DFT results

Formula & Case & Method & Remark & Result \\
\hline
pristine β-Si$_3$N$_4$(0001) & N atom (in C2H8NSi; bonded to 2 C and Si, and to Si of the surface) of reacted SiH3(NMe2) (split into C2H8NSi (on N and Si) and H (on Si)), areal coverage of 0.67 per square nanometer & r²SCAN ΔSCF on r²SCAN+rVV10 geometries & its lab check passed, but had no case like this; the surface is metastable, as it has a lower form; other products may be lower & core-level N 1s binding energy (from the vacuum level of the adsorbate-free surface, calibrated to one measured line) 406.21 eV; core-level N 1s binding-energy shift (relative to the substrate's own line) 3.57 eV; initial-state part of the N 1s shift (relative to the substrate's own line) 3.21 eV; final-state (screening) part of the N 1s shift (relative to the substrate's own line) 0.36 eV \\
pristine (001) facet of m-HfO$_2$ & N atom (bonded to H and 2 Si; donating an H bond to O) of intact adsorbed SiMe3(NHSiMe3), areal coverage of 0.95 per square nanometer & HSE06 ΔSCF on r²SCAN+rVV10 geometries & its lab check passed, but had no case like this; the surface is metastable, as it has a lower form; at best metastable, as a reacted form is lower; a bond of the surface opens & core-level N 1s binding energy (from the vacuum level of the adsorbate-free surface, calibrated to one measured line) 402.87 eV \\
NH-terminated TiN(111) (1 ML of NH on the sites of the next N layer) & surface N atom (bonded to 2 H and 3 Ti; donating an H bond to Cl; 0.2 Å above the adsorbate-free surface's top heavy atom) beside reacted HCl (split into Cl (with no bond to the surface) and H (on N)), areal coverage of 1.08 per square nanometer & PBEsol ΔSCF on r²SCAN+rVV10 geometries & its lab check passed, but had no case like this; an idealized termination; other products may be lower & core-level N 1s binding energy (from the Fermi level, calibrated to one measured line) 397.72 eV; core-level N 1s binding-energy shift (relative to the substrate's own line) 0.29 eV \\
hydroxylated monoclinic ZrO2(-111), with 4.5 bridging OH per nm² & N atom (in C6H17HfN2O; bonded to 2 C and Hf) of the adsorbed product of the step O-Hf(NEtMe)3* + H2O → O-Hf(NEtMe)2(OH)* + HNEtMe (earlier: Hf(NEtMe)4 binds at O-H and loses NEtMe as HNEtMe), coverage 0.75 per nm² & r²SCAN ΔSCF on r²SCAN+rVV10 geometries & its lab check passed, but had no case like this; the product may have lower forms & core-level N 1s binding energy (from the vacuum level of the adsorbate-free surface, calibrated to one measured line) 402.22 eV \\